PBEsol+DMFT at 600 K with a fixed double counting gives Mn$_3$Fe$_3$Si$_2$P [P$\bar{6}$2m, No. 189] (double counting: fixed, kelvin: 600) a magnetic ions' share of the states at the poorer edge of the gap by DMFT, taken as 0 if there is no gap or a wide band sets it of 0.0 %.